First-principles data

- Ca3PuN4 (P2/c): r²SCAN distance to the next valence band of its spin 0.04 eV
- Cs4PtAs2 (R-3m): r2SCAN+rVV10 distance to the next valence band of its spin 0.02 eV